With DD-PBE0 on HSE06 geometries, we obtain for a Sc_In center in cubic In2O3 (charge +1, spin 1/2, on the In site with 6 O at a mean 2.19 Å, about C1 symmetry, nucleus: In with 6 O at 2.14 to 2.35 Å, 2.35 Å from the atom with the most spin, mean of 2 alike) a CQ(¹¹⁵In) of 179 MHz and a Voronoi spin population of the atom of -0.002 electrons.

With one-shot HSE06 on r2SCAN+rVV10 orbitals and geometries, we obtain for an unsupported (001) slab of rutile TiO2 (space group P42/mnm) containing 10 cation layers (2×2 surface unit cell, area 84 Å², HCl adsorbed on both sides, 4 on each) (remark: not checked against measurements; sensitive to the arrangement of H; one-shot gaps come out too wide in this compound; the k-mesh can miss a band edge) an average bulk-based EA of the two surfaces of 4.88 eV.

Calculations on the Hf_In–O_i complex in ZnGaInO4 (space group No. 10) (Ga and Zn ordered in rows, charge +1, C1 but nearly Cs symmetry, local vibrational mode: the only one, mainly a stretch of O-O) with PBEsol at r2SCAN's lattice (remark: its lab check passed, but had no case like this) yield a ν_harm of 968 cm⁻¹.

With PBEsol, we obtain for a perovskite SrTiO3 supercell of 8 formula units with 1 Sr replaced by Ti and another 1 Sr removed (relaxed to zero stress, lowest-energy configuration sampled, SG P1) (remark: not checked against measurements; functionals give different space groups) a lowest non-acoustic phonon frequency at the gamma point (39-atom cell, LO-TO splitting omitted) of 74 cm⁻¹ and a maximum optical phonon frequency at Γ (39-atom cell, LO–TO splitting neglected) of 833 cm⁻¹.

With rev-vdW-DF2, we obtain for CH/CoAl(110) with mixed Al/Co termination (remark: this method missed its lab check) an E_form using CH4 gas and H2 gas as references of 0.88 eV.

Calculations on HCOO(a) → HCO(a) + O(a) on the Co(0001) facet with rev-vdW-DF2 (remark: not checked against measurements) yield a reaction energy E_rxn, non-interacting separate adsorbates of 0.15 eV.

Calculations on the reaction O-H* + HfCl4 → O-HfCl3* + HCl (first ligand exchange) on α-quartz SiO2(10-10) with 7.6 vicinal silanols per nm² (1.31 nm² cell) with r2SCAN+rVV10 (remark: not checked against measurements) yield a pre-reaction adsorption energy, negative when bound of -1.02 eV, a reaction energy ΔE, separated reactants → separated products of -0.37 eV, a best-site reaction energy including product desorption, from separated reactants to separated products (best of the sites found) of -0.49 eV, an energy of the adsorbed products relative to the separated reactants, before desorption of -0.33 eV and a desorption energy of the gaseous product of -0.04 eV.

With PBE0-D3(BJ)//ωB97X-D3(BJ), we obtain for the reaction ReO2F3(g) + e⁻ → ReOF3⁺(g) + O(g) + 2e⁻ (remark: not checked against measurements) a thermodynamic threshold energy at 0 K of 15.22 eV.